DFT results

r²SCAN + spin-orbit coupling run on Mg3Sr4F14 (space group #189), hole carriers (remark: The holes are so heavy that they may hop rather than move in bands, which the calculation assumes) finished: thermopower S with 1e+18 carriers/cm³ at room temperature = 757 μV K⁻¹, thermopower S with 1e+19 carriers/cm³ at room temperature = 559 μV K⁻¹, thermopower S with 1e+20 carriers/cm³ at room temperature = 364 μV K⁻¹, thermopower S with 1e+21 carriers/cm³ at room temperature = 185 μV K⁻¹
HSE06 + spin-orbit coupling run on BiAs2S4 (space group #1), conduction-band electrons finished: thermopower S with 1e+18 carriers/cm³ at room temperature = -534 μV K⁻¹, thermopower S with 1e+19 carriers/cm³ at room temperature = -337 μV K⁻¹, thermopower S with 1e+20 carriers/cm³ at room temperature = -153 μV K⁻¹, thermopower S with 1e+21 carriers/cm³ at room temperature = -48 μV K⁻¹
r²SCAN + spin-orbit coupling run on In3AlAs4 (space group P-43m), electrons (remark: The undoped crystal's own electrons and holes change the coefficient by 10 μV/K or more up to 10¹⁸ per cm³ at 900 K, and the second set's often at heavier doping and lower temperature too. Those values hang on the gap, and on giving electrons and holes the same relaxation time. r2SCAN usually makes a gap too narrow. HSE06 gives these bands a gap of 0.93 eV) finished: thermopower S with 1e+18 carriers/cm³ at room temperature = -142 μV K⁻¹, thermopower S with 1e+19 carriers/cm³ at room temperature = -44 μV K⁻¹
HSE06 + spin-orbit coupling run on γ-Y2Si2O7 (space group P21/c), electrons finished: thermopower S with 1e+18 carriers/cm³ at room temperature = -410 μV K⁻¹, thermopower S with 1e+19 carriers/cm³ at room temperature = -218 μV K⁻¹, thermopower S with 1e+20 carriers/cm³ at room temperature = -70 μV K⁻¹
r²SCAN + spin-orbit coupling run on WBiSbO6 (space group #5), conduction-band electrons finished: thermopower S with 1e+18 carriers/cm³ at room temperature = -538 μV K⁻¹, thermopower S with 1e+19 carriers/cm³ at room temperature = -340 μV K⁻¹, thermopower S with 1e+20 carriers/cm³ at room temperature = -146 μV K⁻¹, thermopower S with 1e+21 carriers/cm³ at room temperature = -35 μV K⁻¹
r²SCAN + spin-orbit coupling run on Bi4SiSe7 (space group #164), conduction-band electrons (remark: The undoped crystal's own electrons and holes change the coefficient by 10 μV/K or more up to 10¹⁸ per cm³ at 300 K, up to 10¹⁹ at 600 K and up to 10²⁰ at 900 K, and the second set's often at heavier doping and lower temperature too. Those values hang on the gap, and on giving electrons and holes the same relaxation time. r2SCAN usually makes a gap too narrow. HSE06 gives these bands a gap of 0.22 eV) finished: thermopower S with 1e+18 carriers/cm³ at room temperature = -159 μV K⁻¹, thermopower S with 1e+19 carriers/cm³ at room temperature = -115 μV K⁻¹, thermopower S with 1e+20 carriers/cm³ at room temperature = -44 μV K⁻¹
HSE06 + spin-orbit coupling run on InVO2(SeO3)2 (space group Pm), electrons finished: thermopower S with 1e+18 carriers/cm³ at room temperature = -719 μV K⁻¹, thermopower S with 1e+19 carriers/cm³ at room temperature = -521 μV K⁻¹, thermopower S with 1e+20 carriers/cm³ at room temperature = -321 μV K⁻¹, thermopower S with 1e+21 carriers/cm³ at room temperature = -109 μV K⁻¹
HSE06 + spin-orbit coupling run on Hg2Ge2AsP3 (space group #5), hole carriers finished: thermopower S with 1e+18 carriers/cm³ at room temperature = 330 μV K⁻¹, thermopower S with 1e+19 carriers/cm³ at room temperature = 176 μV K⁻¹, thermopower S with 1e+20 carriers/cm³ at room temperature = 91 μV K⁻¹, thermopower S with 1e+21 carriers/cm³ at room temperature = 38 μV K⁻¹
HSE06 + spin-orbit coupling run on Ba2OI2 (space group #72), hole carriers finished: thermopower S with 1e+18 carriers/cm³ at room temperature = 497 μV K⁻¹, thermopower S with 1e+19 carriers/cm³ at room temperature = 303 μV K⁻¹, thermopower S with 1e+20 carriers/cm³ at room temperature = 141 μV K⁻¹, thermopower S with 1e+21 carriers/cm³ at room temperature = 66 μV K⁻¹
r²SCAN + spin-orbit coupling run on SrLi4P2 (space group #166), hole carriers finished: thermopower S with 1e+18 carriers/cm³ at room temperature = 520 μV K⁻¹, thermopower S with 1e+19 carriers/cm³ at room temperature = 325 μV K⁻¹, thermopower S with 1e+20 carriers/cm³ at room temperature = 150 μV K⁻¹, thermopower S with 1e+21 carriers/cm³ at room temperature = 36 μV K⁻¹
HSE06 + spin-orbit coupling run on Sb4O5Cl2 (space group P21/c), holes finished: thermopower S with 1e+18 carriers/cm³ at room temperature = 419 μV K⁻¹, thermopower S with 1e+19 carriers/cm³ at room temperature = 227 μV K⁻¹, thermopower S with 1e+20 carriers/cm³ at room temperature = 80 μV K⁻¹, thermopower S with 1e+21 carriers/cm³ at room temperature = 51 μV K⁻¹
HSE06 + spin-orbit coupling run on 4H-ZnSe (space group P63mc), holes finished: thermopower S with 1e+18 carriers/cm³ at room temperature = 501 μV K⁻¹, thermopower S with 1e+19 carriers/cm³ at room temperature = 307 μV K⁻¹, thermopower S with 1e+20 carriers/cm³ at room temperature = 131 μV K⁻¹, thermopower S with 1e+21 carriers/cm³ at room temperature = 30 μV K⁻¹
r²SCAN + spin-orbit coupling run on InAgGeSe4 (space group #82), conduction-band electrons finished: thermopower S with 1e+18 carriers/cm³ at room temperature = -287 μV K⁻¹, thermopower S with 1e+19 carriers/cm³ at room temperature = -117 μV K⁻¹, thermopower S with 1e+20 carriers/cm³ at room temperature = -32 μV K⁻¹
HSE06 + spin-orbit coupling run on Ge2SeS (space group #11), hole carriers finished: thermopower S with 1e+18 carriers/cm³ at room temperature = 544 μV K⁻¹, thermopower S with 1e+19 carriers/cm³ at room temperature = 349 μV K⁻¹, thermopower S with 1e+20 carriers/cm³ at room temperature = 177 μV K⁻¹, thermopower S with 1e+21 carriers/cm³ at room temperature = 54 μV K⁻¹
r²SCAN + spin-orbit coupling run on Zn2CdO3 (space group #9), conduction-band electrons (remark: The undoped crystal's own electrons and holes change the coefficient by 10 μV/K or more up to 10¹⁸ per cm³ at 900 K, and the second set's often at heavier doping and lower temperature too. Those values hang on the gap, and on giving electrons and holes the same relaxation time. r2SCAN usually makes a gap too narrow. HSE06 gives these bands a gap of 1.72 eV) finished: thermopower S with 1e+18 carriers/cm³ at room temperature = -232 μV K⁻¹, thermopower S with 1e+19 carriers/cm³ at room temperature = -85 μV K⁻¹, thermopower S with 1e+20 carriers/cm³ at room temperature = -27 μV K⁻¹
HSE06 + spin-orbit coupling run on P2Te2O9 (space group #9), hole carriers finished: thermopower S with 1e+18 carriers/cm³ at room temperature = 664 μV K⁻¹, thermopower S with 1e+19 carriers/cm³ at room temperature = 466 μV K⁻¹, thermopower S with 1e+20 carriers/cm³ at room temperature = 274 μV K⁻¹, thermopower S with 1e+21 carriers/cm³ at room temperature = 107 μV K⁻¹
r²SCAN + spin-orbit coupling run on TaYSr2O6 (space group #87), conduction-band electrons finished: thermopower S with 1e+18 carriers/cm³ at room temperature = -553 μV K⁻¹, thermopower S with 1e+19 carriers/cm³ at room temperature = -360 μV K⁻¹, thermopower S with 1e+20 carriers/cm³ at room temperature = -198 μV K⁻¹, thermopower S with 1e+21 carriers/cm³ at room temperature = -77 μV K⁻¹
r²SCAN + spin-orbit coupling run on Bi6TeO12 (space group R-3), holes finished: thermopower S with 1e+18 carriers/cm³ at room temperature = 663 μV K⁻¹, thermopower S with 1e+19 carriers/cm³ at room temperature = 465 μV K⁻¹, thermopower S with 1e+20 carriers/cm³ at room temperature = 270 μV K⁻¹, thermopower S with 1e+21 carriers/cm³ at room temperature = 103 μV K⁻¹
HSE06 + spin-orbit coupling run on GaBaGeH (space group #156), hole carriers finished: thermopower S with 1e+18 carriers/cm³ at room temperature = 348 μV K⁻¹, thermopower S with 1e+19 carriers/cm³ at room temperature = 186 μV K⁻¹, thermopower S with 1e+20 carriers/cm³ at room temperature = 88 μV K⁻¹, thermopower S with 1e+21 carriers/cm³ at room temperature = 39 μV K⁻¹
HSE06 + spin-orbit coupling run on Al2YN3 (space group #36), conduction-band electrons finished: thermopower S with 1e+18 carriers/cm³ at room temperature = -437 μV K⁻¹, thermopower S with 1e+19 carriers/cm³ at room temperature = -244 μV K⁻¹, thermopower S with 1e+20 carriers/cm³ at room temperature = -87 μV K⁻¹, thermopower S with 1e+21 carriers/cm³ at room temperature = -24 μV K⁻¹
HSE06 + spin-orbit coupling run on Cr2SrRb2O8 (space group #166), conduction-band electrons finished: thermopower S with 1e+18 carriers/cm³ at room temperature = -720 μV K⁻¹, thermopower S with 1e+19 carriers/cm³ at room temperature = -522 μV K⁻¹, thermopower S with 1e+20 carriers/cm³ at room temperature = -325 μV K⁻¹, thermopower S with 1e+21 carriers/cm³ at room temperature = -138 μV K⁻¹
HSE06 + spin-orbit coupling run on BiMgVO5 (space group P21/c), electrons finished: thermopower S with 1e+18 carriers/cm³ at room temperature = -724 μV K⁻¹, thermopower S with 1e+19 carriers/cm³ at room temperature = -526 μV K⁻¹, thermopower S with 1e+20 carriers/cm³ at room temperature = -328 μV K⁻¹, thermopower S with 1e+21 carriers/cm³ at room temperature = -130 μV K⁻¹
r²SCAN + spin-orbit coupling run on Ba2SrF6 (space group Immm), electrons finished: thermopower S with 1e+18 carriers/cm³ at room temperature = -409 μV K⁻¹, thermopower S with 1e+19 carriers/cm³ at room temperature = -218 μV K⁻¹, thermopower S with 1e+20 carriers/cm³ at room temperature = -71 μV K⁻¹, thermopower S with 1e+21 carriers/cm³ at room temperature = -33 μV K⁻¹
HSE06 + spin-orbit coupling run on V2O5 (space group #43), hole carriers (remark: The holes are so heavy that they may hop rather than move in bands, which the calculation assumes) finished: thermopower S with 1e+18 carriers/cm³ at room temperature = 800 μV K⁻¹, thermopower S with 1e+19 carriers/cm³ at room temperature = 601 μV K⁻¹, thermopower S with 1e+20 carriers/cm³ at room temperature = 403 μV K⁻¹, thermopower S with 1e+21 carriers/cm³ at room temperature = 208 μV K⁻¹
HSE06 + spin-orbit coupling run on CdMoTeO6 (space group P-421m), electrons finished: thermopower S with 1e+18 carriers/cm³ at room temperature = -693 μV K⁻¹, thermopower S with 1e+19 carriers/cm³ at room temperature = -495 μV K⁻¹, thermopower S with 1e+20 carriers/cm³ at room temperature = -300 μV K⁻¹, thermopower S with 1e+21 carriers/cm³ at room temperature = -116 μV K⁻¹
HSE06 + spin-orbit coupling run on ZnSr2P2 (space group #36), conduction-band electrons finished: thermopower S with 1e+18 carriers/cm³ at room temperature = -426 μV K⁻¹, thermopower S with 1e+19 carriers/cm³ at room temperature = -236 μV K⁻¹, thermopower S with 1e+20 carriers/cm³ at room temperature = -87 μV K⁻¹, thermopower S with 1e+21 carriers/cm³ at room temperature = -36 μV K⁻¹
r²SCAN + spin-orbit coupling run on MgCd4O5 (space group I4/m), holes (remark: The undoped crystal's own electrons and holes change the coefficient by 10 μV/K or more up to 10¹⁹ per cm³ at 600 K and up to 10²⁰ at 900 K, and the second set's often at heavier doping and lower temperature too. Those values, of which some even have their sign reversed, hang on the gap, and on giving electrons and holes the same relaxation time. r2SCAN usually makes a gap too narrow. HSE06 gives these bands a gap of 1.33 eV) finished: thermopower S with 1e+18 carriers/cm³ at room temperature = 737 μV K⁻¹, thermopower S with 1e+19 carriers/cm³ at room temperature = 539 μV K⁻¹, thermopower S with 1e+20 carriers/cm³ at room temperature = 343 μV K⁻¹, thermopower S with 1e+21 carriers/cm³ at room temperature = 160 μV K⁻¹
r²SCAN + spin-orbit coupling run on La5O2NS4 (space group #12), conduction-band electrons finished: thermopower S with 1e+18 carriers/cm³ at room temperature = -538 μV K⁻¹, thermopower S with 1e+19 carriers/cm³ at room temperature = -342 μV K⁻¹, thermopower S with 1e+20 carriers/cm³ at room temperature = -164 μV K⁻¹, thermopower S with 1e+21 carriers/cm³ at room temperature = -44 μV K⁻¹
HSE06 + spin-orbit coupling run on ScBiSe3 (space group #160), hole carriers finished: thermopower S with 1e+18 carriers/cm³ at room temperature = 379 μV K⁻¹, thermopower S with 1e+19 carriers/cm³ at room temperature = 190 μV K⁻¹, thermopower S with 1e+20 carriers/cm³ at room temperature = 72 μV K⁻¹
HSE06 + spin-orbit coupling run on ZnHgSe2 (space group #33), conduction-band electrons finished: thermopower S with 1e+18 carriers/cm³ at room temperature = -181 μV K⁻¹, thermopower S with 1e+19 carriers/cm³ at room temperature = -60 μV K⁻¹
r²SCAN + spin-orbit coupling run on C9H7NaO7 (space group #2), conduction-band electrons (remark: The electrons are so heavy that they may hop rather than move in bands, which the calculation assumes) finished: thermopower S with 1e+18 carriers/cm³ at room temperature = -724 μV K⁻¹, thermopower S with 1e+19 carriers/cm³ at room temperature = -525 μV K⁻¹, thermopower S with 1e+20 carriers/cm³ at room temperature = -326 μV K⁻¹, thermopower S with 1e+21 carriers/cm³ at room temperature = -123 μV K⁻¹
r²SCAN + spin-orbit coupling run on Pb3La5P (space group #193), conduction-band electrons (remark: The undoped crystal's own electrons and holes change the coefficient by 10 μV/K or more up to 10²⁰ per cm³ at 300 K, up to 10²¹ at 600 K and up to 10²¹ at 900 K, and the second set's often at heavier doping and lower temperature too. Those values hang on the gap, and on giving electrons and holes the same relaxation time. r2SCAN can close a real gap. HSE06 gives these bands no gap) finished: thermopower S with 1e+18 carriers/cm³ at room temperature = -45 μV K⁻¹, thermopower S with 1e+19 carriers/cm³ at room temperature = -54 μV K⁻¹, thermopower S with 1e+20 carriers/cm³ at room temperature = -111 μV K⁻¹, thermopower S with 1e+21 carriers/cm³ at room temperature = -46 μV K⁻¹